Computed values

crystal; symmetry; case; method; result
NbV3O10; P21; -; a learned potential, on a structure that the potential relaxed and DFT didn't; "volume after relaxation with a machine-learning interatomic potential instead of DFT 15.26 Å^3/atom; ΔEf with both energy and relaxation from an ML potential instead of DFT -2.410 eV per atom; ML-potential decomposition energy (negative if stable, structure relaxed by the potential and not by DFT) 50 meV per atom"
(10-10) Mn5Si3 surface; #193; -; r²SCAN; workfunction 4.7 eV
Bi2NbO5Cl; #2; -; r²SCAN+D4; volume per atom 15 Å^3/atom
TaMo7Ge8Si8; #99; -; r²SCAN; net spin moment 0.0 μB per atom
(211) W4CoNiB4 surface; #47; spin polarisation off; r²SCAN; surface energy σ 3.2 J/m^2
Ge3Sb4O12; #220; -; HSE; calculated band gap Eg 4.8 eV
Rb2Si4O9; #157; -; r²SCAN+rVV10; net spin moment 0.0 μB per atom
Mg5Ta4O15; #143; -; r²SCAN; bulk modulus K 184 GPa